{"compound": "ThPd2Ge2", "space_group": "I4/mmm", "method": "r2SCAN meta-GGA", "density of states at the Fermi level with spin-orbit coupling [per eV per atom]": 0.42}